Computed values

At the CCSD(T)//ωB97X-D3(BJ) level, the gas-phase dissociative electron attachment e⁻ + AlMe(NHMe) → Al(NHMe) + CH3⁻ (remark: not checked against measurements) shows a reaction threshold energy from thermochemistry at 0 K of 1.60 eV.
At the r2SCAN-D4//ωB97X-D3(BJ) level, the gas-phase ion-pair formation e⁻ + GeCl3(NC4H8) → GeCl3⁻ + NC4H8⁺ (rearranged) + e⁻ (ligand: pyrrolidino) (remark: not checked against measurements) shows a reaction threshold energy from thermochemistry at 0 K of 4.40 eV.
According to PBE0-D3(BJ)//ωB97X-D3(BJ), the gas-phase dissociative electron attachment e⁻ + GeMe3(OCH2CF3) → GeMe3⁻ + OCH2CF3 (remark: not checked against measurements) has a reaction threshold energy from thermochemistry at 0 K of 2.87 eV.
At the PBE0-D3(BJ)//ωB97X-D3(BJ) level, the gas-phase ion-pair formation e⁻ + WO2H(OiPr) → WO2H⁻ + OiPr⁺ (rearranged) + e⁻ (remark: not checked against measurements; a ground state's spin is unsure) shows a reaction threshold energy from thermochemistry at 0 K of 8.63 eV.
At the B2GP-PLYP-D3(BJ)//ωB97X-D3(BJ) level, the reaction Co(O)H(g) + e⁻ → CoO(g) + H⁻(g) (remark: not checked against measurements; the double hybrid and the other functionals disagree; spin-contaminated) shows a reaction threshold energy from thermochemistry at 0 K of 2.61 eV.
According to B2GP-PLYP-D3(BJ)//ωB97X-D3(BJ), the gas-phase dissociative ionization e⁻ + SiClI → SiCl⁺ + I + 2 e⁻ (remark: not checked against measurements) has a reaction threshold energy from thermochemistry at 0 K of 10.20 eV.
At the PBE0-D3(BJ)//ωB97X-D3(BJ) level, CF3⁻ formation through loss of neutral CH2OH in DEA to gaseous CF3CH2OH (parent molecule: 2,2,2-trifluoroethanol) (remark: not checked against measurements) shows a reaction threshold energy from thermochemistry at 0 K of 2.39 eV.
According to ωB97M-V//ωB97X-D3(BJ), V(OH)⁻ formation through loss of neutral OH in DEA to gaseous V(OH)2 (remark: not checked against measurements) has a reaction threshold energy from thermochemistry at 0 K of 4.38 eV.
According to B2GP-PLYP-D3(BJ)//ωB97X-D3(BJ), the gas-phase dissociative ionization e⁻ + RhH(chd) → Rh(chd)⁺ + H + 2 e⁻ (chd: 1,3-cyclohexadiene) (remark: not checked against measurements) has a reaction threshold energy from thermochemistry at 0 K of 8.68 eV.
According to CCSD(T)//ωB97X-D3(BJ), the gas-phase reaction e + AlS → S⁺ + Al + 2e (remark: not checked against measurements) has a reaction threshold energy from thermochemistry at 0 K of 14.36 eV.
At the B2GP-PLYP-D3(BJ)//ωB97X-D3(BJ) level, the gas-phase dissociative electron attachment e⁻ + CuFCl → CuCl + F⁻ (remark: not checked against measurements) shows a reaction threshold energy from thermochemistry at 0 K of -0.52 eV.
According to B2GP-PLYP-D3(BJ)//ωB97X-D3(BJ), the reaction MoOBr3(g) + e⁻ → MoBr3(g) + O⁻(g) (remark: not checked against measurements) has a reaction threshold energy from thermochemistry at 0 K of 5.06 eV.
According to r2SCAN-D4//ωB97X-D3(BJ), the gas-phase dissociative ionization e⁻ + GaCpMe2 → GaCpMe + CH3⁺ + 2 e⁻ (remark: not checked against measurements) has a reaction threshold energy from thermochemistry at 0 K of 13.04 eV.
At the B2GP-PLYP-D3(BJ)//ωB97X-D3(BJ) level, the gas-phase dissociative electron attachment e⁻ + NiH(acac) → NiH⁻ + acac (acac: acetylacetonato) (remark: not checked against measurements; a ground state's spin is unsure) shows a reaction threshold energy from thermochemistry at 0 K of 3.65 eV.
At the CCSD(T)//ωB97X-D3(BJ) level, the gas-phase dissociative electron attachment e⁻ + ZrCpCl2 → ZrCl2 + Cp⁻ (remark: not checked against measurements) shows a reaction threshold energy from thermochemistry at 0 K of 3.10 eV.
At the r2SCAN-D4//ωB97X-D3(BJ) level, the gas-phase dissociative ionization e⁻ + NClBr2 → NClBr⁺ + Br + 2 e⁻ (remark: not checked against measurements) shows a reaction threshold energy from thermochemistry at 0 K of 10.77 eV.
At the PBE0-D3(BJ)//ωB97X-D3(BJ) level, the gas-phase ion-pair formation e⁻ + PdF3 → PdF2⁺ + F⁻ + e⁻ (remark: not checked against measurements; a ground state's spin is unsure) shows a reaction threshold energy from thermochemistry at 0 K of 10.04 eV.
According to r2SCAN-D4//ωB97X-D3(BJ), Mo(C6H6)⁻ formation through loss of neutral CO in DEA to gaseous Mo(C6H6)(CO) (remark: not checked against measurements) has a reaction threshold energy from thermochemistry at 0 K of 1.83 eV.
According to r2SCAN-D4//ωB97X-D3(BJ), the gas-phase dissociative electron attachment e⁻ + S(OH)(OEt) → S(OH) + OEt⁻ (remark: not checked against measurements) has a reaction threshold energy from thermochemistry at 0 K of 1.03 eV.
According to ωB97M-V//ωB97X-D3(BJ), the gas-phase dissociative electron attachment e⁻ + MgH(vinyl) → Mg(vinyl) + H⁻ (remark: not checked against measurements) has a reaction threshold energy from thermochemistry at 0 K of 2.30 eV.
According to r2SCAN-D4//ωB97X-D3(BJ), the gas-phase dissociative electron attachment e⁻ + IrCp(CO)(NCMe) → IrCp(CO)⁻ + MeCN (NCMe: acetonitrile) (remark: not checked against measurements) has a reaction threshold energy from thermochemistry at 0 K of 0.08 eV.
At the r2SCAN-D4//ωB97X-D3(BJ) level, the gas-phase dissociative electron attachment e⁻ + VO(OiPr)2 → VO(OiPr)⁻ + OiPr (remark: not checked against measurements) shows a reaction threshold energy from thermochemistry at 0 K of 3.20 eV.
According to PBE0-D3(BJ)//ωB97X-D3(BJ), the gas-phase ion-pair formation e⁻ + Mo(PH3) → Mo⁻ + PH3⁺ + e⁻ (remark: not checked against measurements; a species has a lower, rearranged form) has a reaction threshold energy from thermochemistry at 0 K of 9.60 eV.
According to B2GP-PLYP-D3(BJ)//ωB97X-D3(BJ), the gas-phase ion-pair formation e⁻ + Si(OMe)3(StBu) → Si(OMe)2(StBu)⁺ + OCH3⁻ + e⁻ (remark: not checked against measurements) has a reaction threshold energy from thermochemistry at 0 K of 9.33 eV.
At the r2SCAN-D4//ωB97X-D3(BJ) level, the gas-phase dissociative electron attachment e⁻ + PMe2(iPr) → PMe(iPr)⁻ + CH3 (remark: not checked against measurements) shows a reaction threshold energy from thermochemistry at 0 K of 2.20 eV.
According to PBE0-D3(BJ)//ωB97X-D3(BJ), the gas-phase dissociative electron attachment e⁻ + allyl → CH2=C=CH2 + H⁻ (parent molecule: allyl radical) (remark: not checked against measurements) has a reaction threshold energy from thermochemistry at 0 K of 1.90 eV.
According to ωB97M-V//ωB97X-D3(BJ), the gas-phase ion-pair formation e⁻ + BF3(NHMe2) → BF3⁻ + HNMe2⁺ + e⁻ (remark: not checked against measurements) has a reaction threshold energy from thermochemistry at 0 K of 9.96 eV.
According to B2GP-PLYP-D3(BJ)//ωB97X-D3(BJ), TeCl⁻ formation from gaseous Te(CF3)Cl by electron-induced dipolar dissociation with loss of CF3⁺ (remark: not checked against measurements) has a reaction threshold energy from thermochemistry at 0 K of 8.79 eV.
According to r2SCAN-D4//ωB97X-D3(BJ), the electron-attachment-induced fragmentation of vapor-phase GeO(OH) into Ge(OH)⁻ and neutral O (remark: not checked against measurements) has a reaction threshold energy from thermochemistry at 0 K of 3.60 eV.
At the CCSD(T)//ωB97X-D3(BJ) level, the gas-phase DEA channel CF2=CH + e⁻ → C2HF⁻ + F (parent molecule: 2,2-difluorovinyl radical) (remark: not checked against measurements) shows a reaction threshold energy from thermochemistry at 0 K of 2.88 eV.
According to CCSD(T)//ωB97X-D3(BJ), dissociative ionization of gaseous GeFBr into GeBr + F⁺ + 2 e⁻ by electron impact (remark: not checked against measurements) has a reaction threshold energy from thermochemistry at 0 K of 22.70 eV.
According to ωB97M-V//ωB97X-D3(BJ), AsH⁻ formation through loss of neutral OH in DEA to gaseous AsH(OH) (remark: not checked against measurements) has a reaction threshold energy from thermochemistry at 0 K of 2.22 eV.